Calculated properties

Calculations on a Ra5YO6(131) slab [#12] with r2SCAN yield a work function of 2.62 eV.